At the r2SCAN level, BiGa₂In₄ in Cmmm shows a reflectance at 450 nm of 84 %, a reflectance at 550 nm of 82 %, a reflectance at 633 nm of 80 % and a reflectance at 650 nm of 80 %. At the r²SCAN+rVV10 level, C₉H₁₂N₂O₃ in P1̄ shows a nearest-neighbour H–N distance of 1.01 Å, a nearest-neighbour H–O distance of 1.02 Å, a nearest-neighbour C–H distance of 1.08 Å, a nearest-neighbour C–O distance of 1.22 Å and a nearest-neighbour C–N distance of 1.34 Å. At the r2SCAN level, Ti4Ir2Cu3 in P-3m1 shows an ωp of 1.84 eV, a Fermi-surface rms average of vF of 2.27 ×10⁵ m/s, a ρλ of 36.5 ×10⁻¹⁶ Ω m², a smallest principal plasma frequency of 1.70 eV, a max. plasma freq. of 1.91 eV and a resistivity scaling figure of merit ρλ for the best axis of 33.6 ×10⁻¹⁶ Ω m². According to r²SCAN shifted to the HSE06 gap, CaNaNbO₄ in Cmcm has a long-wavelength refractive index of 1.80, an electronic dielectric constant of 3.24, a refractive index at 589 nm of 1.83, an optical anisotropy Δn in the long-wavelength limit of 0.055, a birefringence at 589 nm of 0.058 and an Abbe value of 39. At the r2SCAN level, BaSnSi2O6 in Cmcm shows an electron density-of-states effective mass of 1.4 m_e, a conduction band effective density of states Nc at room temperature of 4e+19 cm⁻³, an energy separation to the next conduction band of 0.19 eV, a mh* of 6.2 m_e, a density of states effective mass of holes of 9.3 m_e and an effective density of states in the valence band at room temperature of 7.1e+20 cm⁻³. According to r²SCAN with spin–orbit coupling, ordered CaIn₀.₅Al₀.₅F₄ in P2/m has a spin splitting ΔEVB of 0.00 meV, a k-linear spin-splitting coefficient of the valence band of 0.00 eV Å, a spin splitting ΔCB of 0.00 meV and a SOC-induced spin-splitting parameter α (conduction band) of 0.00 eV Å. At the r2SCAN level, RbAgRe2O8 in C2/m shows an O 2p orbital occupancy per atom of 4.7 and an O 2p-band center vs. VBM (occupied states) of -3.20 eV. At the r²SCAN+U level, Cu2CoTi3(PO4)6 in P1 shows an atomic volume of 12 Å3/atom. At the r²SCAN+rVV10 shifted to the HSE06 gap level, C10H16BrN3 in Cc shows a direct absorption onset at α = 1 μm⁻¹ of 5.59 eV, a computed absorption edge offset above Eg of 0.02 eV, a direct absorption onset at α = 10 μm⁻¹ of 5.64 eV, a 589 nm absorption coefficient due to k-conserving transitions of 0.00 per μm and a limiting efficiency of a 0.5-micrometre-thick solar cell based on the direct absorption spectrum of 0.0 %. At the r2SCAN level, BNi₃Y in Imma shows a C_abs/V of a small sphere in water (400–700 nm) of 20 μm²/μm³ and a C_abs/V of a small sphere in water (700–1350 nm) of 4.2 μm²/μm³. According to r²SCAN+rVV10, NiTeY₂ in R3m has a D(EF) with spin-orbit interaction of 0.32 per eV per atom. According to r2SCAN, Ba₃Ge₂Zn₃ in Cmcm has a Ge 4p orbital occupancy per atom of 4.2 and a band center ε_4p − EF of occupied Ge states of -1.69 eV. According to r2SCAN, NiPtGe2 in Pmn21 has an interband ε2 at 0.5 eV of 54, an interband ε2 at 0.75 eV of 32, an interband ε2 at 1 eV of 20, an interband ε2 at 1.25 eV of 21, an interband ε2 at 1.5 eV of 22 and an interband ε2 at 2 eV of 22. At the r²SCAN+rVV10 shifted to the HSE06 gap level, Bi₂Te₃ in Pnma shows an index of refraction for a-polarized light (589 nm) of 5.57, a refractive index n along [010] at λ = 589 nm of 5.80 and a refractive index along the c axis at 589 nm of 6.08. In experiments on Bi2Te3 (R-3m), the refractive index is 9 (at 15000 nm). In experiments on Bi2Te3 (phase not stated), the refractive index is 9.2 (single crystal, in the basal plane, over 8-14 um wavelength). According to r2SCAN, Ir₂Mg₂Zn₃ in C2/m has a L* of 82, an a* coordinate in CIELAB color space of 2, a b* value of 5 and a CIELAB chroma C* of 6. At the r2SCAN level, IrNb3(PO4)6 in R3 shows an electron density-of-states effective mass of 8.4 m_e, a conduction band effective density of states Nc at room temperature of 6.1e+20 cm⁻³, an energy separation to the next conduction band of 0.00 eV, a density of states effective mass of holes of 37 m_e, an effective density of states in the valence band at room temperature of 5.7e+21 cm⁻³ and an E(VB) − E(VB−1) of 0.00 eV.